DFT results

Task: estimate the r²SCAN + SOC result for ZrIn3 (I4/mmm, no. 139) (structure optimized with r2SCAN).
Answer: ⟨vF⟩ 7.65 ×10⁵ m/s

Q: What does PBEsol give for CaNiGe (P4/nmm) (r2SCAN structure)?
A: The ⟨vF⟩ is 4.29 ×10⁵ m/s.

Q: What does r²SCAN give for Ti3Pd5 (P4/mmm, no. 123) (structure optimized with r2SCAN) (remark: the lattice has imaginary phonons at 295 K in one or more functionals)?
A: The ⟨vF⟩ is 4.08 ×10⁵ m/s.

Q: What does r²SCAN + SOC give for LuTe3 (Cmcm) (r2SCAN structure, axes a < c < b) (remark: without dispersion, so weakly bound layers or chains may lie too far apart)?
A: The ⟨vF⟩ is 14.8 ×10⁵ m/s.

Q: What does r²SCAN give for B2 LuHg (structure optimized with r2SCAN)?
A: The ⟨vF⟩ is 7.48 ×10⁵ m/s.

Q: What does PBEsol give for Hf4Al3 (P6/mmm, no. 191) (structure optimized with r2SCAN)?
A: The ⟨vF⟩ is 5.15 ×10⁵ m/s.

Task: estimate the HSE06 result for SrCu2As2 (I4/mmm, no. 139) (structure optimized with r2SCAN).
Answer: ⟨vF⟩ 6.46 ×10⁵ m/s

Task: estimate the r²SCAN result for Ru7B3 (P6_3mc, no. 186) (structure optimized with r2SCAN).
Answer: ⟨vF⟩ 2.15 ×10⁵ m/s

Task: estimate the HSE06 result for cubic Laves phase YRh2 (structure optimized with r2SCAN).
Answer: ⟨vF⟩ 5.71 ×10⁵ m/s

Q: What does PBEsol give for CaCoSi (P4/nmm, no. 129) (structure optimized with r2SCAN) (remark: without dispersion, so weakly bound layers or chains may lie too far apart)?
A: The ⟨vF⟩ is 4.56 ×10⁵ m/s.

Q: What does PBEsol give for SrAu2Sn2 (P4/nmm, no. 129) (structure optimized with r2SCAN)?
A: The ⟨vF⟩ is 8.28 ×10⁵ m/s.

Task: estimate the LAK result for Lu2Ni2In (P4/mbm) (r2SCAN structure).
Answer: ⟨vF⟩ 4.70 ×10⁵ m/s